First-principles data

With HSE06, we obtain for rhombohedral Nb₂V₃Mo (space group R-3m) (under biaxial strain of -3% in the (0001) plane, other dimensions fixed) an elastic strain energy of 45.62 meV per atom and an average in-plane stress (tensile positive) of -16.92 GPa.

With PBEsol, we obtain for monoclinic Cs₂MgI₄ (space group P2₁/m) a bulk elastic modulus of 7 GPa.

With PBEsol, we obtain for monoclinic ordered In₀.₆Ga₀.₄As (space group C2) a ΔEf of -0.24 eV/atom.

With rMS-RPBEl, we obtain for orthorhombic Ti₅VSn₂O₂ (space group Amm2) a density of states N(E) averaged over approximately EF ± 0.2 eV of 0.647 states/eV per atom.